Relaxed structures from a DFT study of Co on In's site in In2O3 (Ia-3)

They can include metastable forms and reference structures, such as a clean host or a free molecule. Learned potentials proposed many of the starting structures, and made any amorphous part.

A periodic cell (CoIn63O96, charge -1, net moment 3 μB), relaxed in HSE06:
160
Lattice="0 -10.157 -10.157 0 -10.157 10.157 -10.157 0 10.157" pbc="T T T"
In -2.162 -10.169 -7.656
In -0.008 -7.635 -7.296
O -0.961 -11.58 -6.412
O -1.422 -8.815 -6.04
In -2.534 -12.346 -5.087
In -0.003 -10.154 -5.081
In 0.001 -5.079 -5.079
O -1.421 -13.892 -4.108
O -3.661 -8.812 -4.105
O -4.107 -11.579 -3.735
O -1.344 -11.127 -3.652
O -0.971 -6.498 -3.733
In -0.001 -12.696 -2.887
In -2.188 -15.244 -2.535
In -2.886 -10.159 -2.539
In -2.194 -5.074 -2.538
In -0.011 -17.813 -2.163
In -5.086 -12.691 -2.189
In 0 -7.617 -2.193
O -3.734 -14.265 -1.422
O -6.411 -11.119 -1.424
O -1.344 -9.189 -1.42
O -0.969 -13.809 -1.345
O -4.106 -8.737 -1.343
O -0.972 -3.668 -1.346
O -1.422 -16.569 -0.963
O -3.651 -11.502 -0.97
O -1.421 -6.428 -0.97
In -2.538 -13.044 -0.002
In -7.655 -12.32 -0.012
In -5.08 -10.161 0.002
In 0.001 -10.157 -0.001
In -2.54 -7.965 0
In -5.078 -5.079 -0.001
In -0.002 -5.077 0.003
In -2.521 -2.862 0.008
Co 0.001 0 -0.001
O -3.653 -16.588 0.965
O -1.419 -11.502 0.968
O -6.489 -8.812 0.972
O -3.658 -6.426 0.971
O -1.407 -1.344 0.966
O -0.966 -18.907 1.343
O -4.104 -13.819 1.345
O -6.039 -11.58 1.341
O -0.968 -8.738 1.344
O -4.108 -3.658 1.345
O -1.342 -14.264 1.42
O -8.813 -11.124 1.406
O -3.729 -9.188 1.421
O -6.425 -6.052 1.415
O -1.341 -4.118 1.422
In -5.083 -7.62 2.194
In -2.883 -15.243 2.534
In -7.295 -10.166 2.521
In -2.192 -10.158 2.54
In -2.881 -5.077 2.537
In -5.08 -12.695 2.881
In -5.07 -2.535 2.883
O -4.109 -16.658 3.734
O -1.345 -16.205 3.657
O -6.421 -14.267 3.656
O -9.19 -13.811 3.725
O -0.969 -11.579 3.729
O -3.731 -11.129 3.658
O -8.811 -9.185 3.667
O -6.051 -8.742 3.731
O -4.107 -6.5 3.733
O -1.345 -6.053 3.661
O -6.422 -4.108 3.657
O -3.725 -0.966 3.653
O -3.657 -13.891 4.107
O -6.499 -11.502 4.108
O -1.42 -8.814 4.106
O -8.741 -6.426 4.104
O -3.656 -3.735 4.109
In -2.537 -17.433 5.076
In -5.078 -15.236 5.078
In -7.622 -13.041 5.07
In -2.537 -12.352 5.083
In -5.078 -10.157 5.078
In -7.619 -7.963 5.073
In -2.534 -7.274 5.085
In -5.078 -5.079 5.078
In 0.001 -5.079 5.078
In -7.619 -2.882 5.08
In -5.078 0 5.078
O -6.5 -16.579 6.046
O -8.736 -11.5 6.05
O -3.657 -8.812 6.048
O -6.499 -6.423 6.049
O -1.415 -13.889 6.051
O -6.049 -13.815 6.422
O -4.105 -11.573 6.425
O -9.187 -8.736 6.427
O -0.965 -6.504 6.43
O -6.047 -3.657 6.421
O -6.43 -19.348 6.503
O -3.734 -16.207 6.499
O -8.811 -14.262 6.495
O -1.345 -11.13 6.489
O -6.424 -9.186 6.497
O -3.735 -6.048 6.5
O -8.811 -4.109 6.498
In -5.085 -17.78 7.273
In -5.076 -7.62 7.275
In -7.275 -15.238 7.619
In -7.964 -10.156 7.616
In -2.861 -10.148 7.634
In -7.273 -5.071 7.622
In -5.073 -12.695 7.962
O -8.814 -16.197 8.734
O -3.731 -14.262 8.741
O -6.427 -11.127 8.735
O -1.343 -9.191 8.749
O -8.814 -6.051 8.736
O -6.048 -16.656 8.811
O -9.188 -11.577 8.812
O -4.117 -8.735 8.815
O -6.052 -6.496 8.811
O -9.19 -1.408 8.813
O -8.749 -18.971 9.19
O -6.497 -13.889 9.185
O -3.667 -11.503 9.184
O -8.737 -8.813 9.188
O -6.503 -3.726 9.19
In -7.634 -17.453 10.148
In -10.154 -15.238 10.153
In -7.616 -12.35 10.155
In -5.076 -10.154 10.154
In -2.501 -7.995 10.168
In -7.618 -7.27 10.158
In -5.078 -5.079 10.156
O -8.735 -13.887 11.126
O -6.505 -8.813 11.126
O -8.733 -3.746 11.118
O -9.184 -16.647 11.502
O -6.05 -11.578 11.499
O -9.187 -6.506 11.501
O -8.812 -11.126 11.576
O -3.745 -9.196 11.58
O -6.422 -6.05 11.578
In -10.155 -12.698 12.349
In -5.07 -7.623 12.345
In -10.145 -2.502 12.319
In -7.962 -15.241 12.694
In -7.27 -10.156 12.695
In -7.968 -5.071 12.69
In -10.155 -7.619 13.043
O -8.812 -9.188 13.808
O -9.185 -13.816 13.888
O -6.049 -8.735 13.891
O -6.495 -11.502 14.261
O -8.735 -6.423 14.264
In -10.153 -10.16 15.237
In -7.622 -7.969 15.243
O -8.734 -11.499 16.196
O -9.195 -8.734 16.568
In -10.148 -12.679 17.452
In -7.994 -10.146 17.812
